{"formula": "Y4ScIn5", "sg": "P4/mmm", "xc": "r2SCAN", "electrons per atom (filled shells, Y 4d)": 2.1, "band centre from the Fermi level (filled shells, Y 4d) [eV]": -2.02, "electrons per atom (filled shells, Sc 3d)": 1.9, "band centre from the Fermi level (filled shells, Sc 3d) [eV]": -1.74, "electrons per atom (filled shells, In 5s)": 1.2, "band centre from the Fermi level (filled shells, In 5s) [eV]": -5.99}
{"formula": "Co3RuS8", "sg": "R-3", "xc": "r2SCAN", "electrons per atom (filled shells, Co 3d)": 7.7, "band centre from the Fermi level (filled shells, Co 3d) [eV]": -2.03, "electrons per atom (filled shells, Ru 4d)": 7.0, "band centre from the Fermi level (filled shells, Ru 4d) [eV]": -2.81, "electrons per atom (filled shells, S 3p)": 4.3, "band centre from the Fermi level (filled shells, S 3p) [eV]": -5.24}
{"formula": "YSc3Ga4", "sg": "P4/mmm", "xc": "r2SCAN", "electrons per atom (filled shells, Y 4d)": 2.3, "band centre from the Fermi level (filled shells, Y 4d) [eV]": -2.56, "electrons per atom (filled shells, Sc 3d)": 1.9, "band centre from the Fermi level (filled shells, Sc 3d) [eV]": -1.95, "electrons per atom (filled shells, Ga 4s)": 1.2, "band centre from the Fermi level (filled shells, Ga 4s) [eV]": -6.74}
{"formula": "KCN", "sg": "Cc", "xc": "r2SCAN", "electrons per atom (filled shells, K 3p)": 6.0, "band centre from the valence band top (filled shells, K 3p) [eV]": -10.79, "electrons per atom (filled shells, C 2p)": 2.5, "band centre from the valence band top (filled shells, C 2p) [eV]": -1.05, "electrons per atom (filled shells, N 2p)": 3.7, "band centre from the valence band top (filled shells, N 2p) [eV]": -1.71}
{"formula": "MnPtGe", "sg": "Pnma", "xc": "r2SCAN", "electrons per atom (filled shells, Mn 3d)": 5.5, "band centre from the Fermi level (filled shells, Mn 3d) [eV]": -3.45, "electrons per atom (filled shells, Pt 5d)": 9.0, "band centre from the Fermi level (filled shells, Pt 5d) [eV]": -4.29, "electrons per atom (filled shells, Ge 4s)": 1.5, "band centre from the Fermi level (filled shells, Ge 4s) [eV]": -9.40}
{"formula": "Tb2ReC2", "sg": "Pnma", "xc": "r2SCAN", "electrons per atom (filled shells, Tb 5d)": 2.0, "electrons per atom (filled shells, Re 5d)": 5.7, "band centre from the Fermi level (filled shells, Re 5d) [eV]": -3.28, "electrons per atom (filled shells, C 2p)": 3.2, "band centre from the Fermi level (filled shells, C 2p) [eV]": -3.41}
{"formula": "HfCuGa2", "sg": "Cmcm", "xc": "r2SCAN", "electrons per atom (filled shells, Hf 5d)": 3.1, "band centre from the Fermi level (filled shells, Hf 5d) [eV]": -2.57, "electrons per atom (filled shells, Cu 3d)": 9.6, "band centre from the Fermi level (filled shells, Cu 3d) [eV]": -3.97, "electrons per atom (filled shells, Ga 4s)": 1.0, "band centre from the Fermi level (filled shells, Ga 4s) [eV]": -7.39}
{"formula": "Ni6ZnGe", "sg": "P-6m2", "xc": "r2SCAN", "electrons per atom (filled shells, Ni 3d)": 8.9, "band centre from the Fermi level (filled shells, Ni 3d) [eV]": -1.94, "electrons per atom (filled shells, Zn 3d)": 10, "band centre from the Fermi level (filled shells, Zn 3d) [eV]": -7.28, "electrons per atom (filled shells, Ge 4s)": 1.5, "band centre from the Fermi level (filled shells, Ge 4s) [eV]": -9.92}
{"formula": "CaPd2Sn2", "sg": "C2/m", "xc": "r2SCAN", "electrons per atom (filled shells, Pd 4d)": 9.4, "band centre from the Fermi level (filled shells, Pd 4d) [eV]": -3.26, "electrons per atom (filled shells, Sn 5s)": 1.5, "band centre from the Fermi level (filled shells, Sn 5s) [eV]": -7.57, "electrons per atom (filled shells, Sn 5p)": 3.0, "band centre from the Fermi level (filled shells, Sn 5p) [eV]": -2.93}
{"formula": "Fr2KLaF6", "sg": "Fm-3m", "xc": "r2SCAN", "electrons per atom (filled shells, K 3p)": 6.0, "band centre from the valence band top (filled shells, K 3p) [eV]": -8.85, "electrons per atom (filled shells, La 5d)": 1.0, "band centre from the valence band top (filled shells, La 5d) [eV]": -1.30, "electrons per atom (filled shells, La 4f)": 0.2, "band centre from the valence band top (filled shells, La 4f) [eV]": -0.48}
{"formula": "C6H3ClN2O5", "sg": "P21", "xc": "r2SCAN+rVV10", "electrons per atom (filled shells, N 2p)": 1.8, "band centre from the valence band top (filled shells, N 2p) [eV]": -8.16, "electrons per atom (filled shells, Cl 3p)": 5.0, "band centre from the valence band top (filled shells, Cl 3p) [eV]": -2.99}
{"formula": "LuAlO3", "sg": "Pnma", "xc": "r2SCAN", "electrons per atom (filled shells, O 2p)": 5.1, "band centre from the valence band top (filled shells, O 2p) [eV]": -2.18}